At the DFT-PBEsol level, Au₂Ca₂PSb (P3m1) (at 4 GPa) (remark: without LO-TO splitting) shows an ω_max(Γ) of 241 1/cm.

At the PET-OMAD-S (machine-learned potential) level, YBS₃ (C2/m) (+0.75% biaxial strain in the (001) plane) (remark: without LO-TO splitting) shows an ω_max(Γ) of 684 1/cm.

According to EAM (force field), Cu₄Ti (I4/m) (remark: without LO-TO splitting) has an ω_max(Γ) of 283 1/cm.

According to DFT-HSE06, cubic HfV2 (Fd-3m) (on the lattice of TaV2) (remark: without LO-TO splitting) has an ω_max(Γ) of 208 1/cm.

At the DFT-PBEsol level, CaMg2Pd3 (P4/mmm) (remark: without LO-TO splitting) shows an ω_max(Γ) of 289 1/cm.

At the SevenNet-l3i5+D3(BJ) (machine-learned potential) level, InBN₂ (P-4m2) (remark: without LO-TO splitting) shows an ω_max(Γ) of 845 1/cm.

According to SOGGA11, ordered InP₀.₂As₀.₈ (I-4m2) (-1.2% biaxial strain in the (001) plane) (remark: without LO-TO splitting) has an ω_max(Γ) of 298 1/cm.

According to DFT-PBEsol, GaZnCuSr (R3m) (remark: without LO-TO splitting) has an ω_max(Γ) of 216 1/cm.

At the DFT-PBEsol level, Ru₃Si (Fm-3m) (remark: without LO-TO splitting) shows an ω_max(Γ) of 246 1/cm.

According to MACE-MPA-0 (machine-learned potential), yttrium(III) selenide (Fddd) (remark: without LO-TO splitting) has an ω_max(Γ) of 214 1/cm.

According to DFT-HSE06, ZnCrNb₂ (P4/mmm) (on the lattice of Nb2MoZn) (remark: without LO-TO splitting) has an ω_max(Γ) of 249 1/cm.

At the DFT-PBEsol level, ZnCoFeV (F-43m) (remark: without LO-TO splitting) shows an ω_max(Γ) of 280 1/cm.

According to DFT-PBEsol, IrMo₂Ti (F-43m) (remark: without LO-TO splitting) has an ω_max(Γ) of 237 1/cm.

At the DFT-r2SCAN level, MoLaN₃ (Pmc2₁) (-0.8% uniaxial strain along [010]) (remark: without LO-TO splitting) shows an ω_max(Γ) of 933 1/cm.

At the BEEF-vdW level, TiFeCoSi (F-43m) (remark: without LO-TO splitting) shows an ω_max(Γ) of 324 1/cm.

According to vdW-DF-cx, AlTaNb (Imma) (remark: without LO-TO splitting) has an ω_max(Γ) of 509 1/cm.

According to DFT-r2SCAN, Zn₃Co₆Si₂Ge (Cmmm) (-1% biaxial strain in the (001) plane) (remark: without LO-TO splitting) has an ω_max(Γ) of 385 1/cm.

According to DFT-HSE06, Si₂CN₄ (Aea2) (+2.4% uniaxial strain along [100], other dimensions held) (remark: without LO-TO splitting) has an ω_max(Γ) of 2333 1/cm.

At the DFT-PBEsol level, Pt₂Mo (Immm) (-3% uniaxial strain along [010], other dimensions held) (remark: without LO-TO splitting) shows an ω_max(Γ) of 207 1/cm.

At the PET-OMAD-S (machine-learned potential) level, δ1-molybdenum mononitride (remark: without LO-TO splitting) shows an ω_max(Γ) of 484 1/cm.

According to DFT-r2SCAN, NbBiBa₂O₆ (C2/m) (-0.8% uniaxial strain along [001]) (remark: without LO-TO splitting) has an ω_max(Γ) of 755 1/cm.

According to DFT-r2SCAN, ordered Sr₀.₇₅Ca₁.₂₅As (C2) (+3.38% shear strain between [010] and [001]) (remark: without LO-TO splitting) has an ω_max(Γ) of 226 1/cm.

At the MACE-MPA-0 (machine-learned potential) level, Al₃In₂NiY₃ (P-62m) (remark: without LO-TO splitting) shows an ω_max(Γ) of 271 1/cm.

According to DFT-r2SCAN, In2AlGaB2N6 (P1) (at 3 GPa) (remark: without LO-TO splitting) has an ω_max(Γ) of 1299 1/cm.

According to HISS, aluminum phosphate (P2₁) (-2.4% biaxial strain in the (001) plane) (remark: without LO-TO splitting) has an ω_max(Γ) of 1309 1/cm.

According to PET-OMat-S (machine-learned potential), Ga₃InP₂Sb₂ (P3m1) (+3% biaxial strain in the (0001) plane, other dimensions held) (remark: without LO-TO splitting) has an ω_max(Γ) of 315 1/cm.

At the DFT (LDA) level, CdAg₂SiSeTe₃ (Cm) (remark: without LO-TO splitting) shows an ω_max(Γ) of 372 1/cm.

At the DFT-r2SCAN level, ordered Hf₀.₂₅Zr₀.₇₅O₂ (I-42m) (remark: without LO-TO splitting) shows an ω_max(Γ) of 709 1/cm.

At the DFT (LDA) level, ordered Sn₀.₅Ge₀.₅Se₂ (Cmmm) (remark: without LO-TO splitting) shows an ω_max(Γ) of 211 1/cm.

According to SevenNet-l3i5 (machine-learned potential), In₂Ni (Fm-3m) (+1% biaxial strain in the (001) plane) (remark: without LO-TO splitting) has an ω_max(Γ) of 132 1/cm.

At the GFN1-xTB (tight binding) level, Ga₃InNAs₃ (Amm2) (remark: without LO-TO splitting) shows an ω_max(Γ) of 297 1/cm.

At the DFT-PBEsol level, CoInF₆ (R-3) (remark: without LO-TO splitting) shows an ω_max(Γ) of 581 1/cm.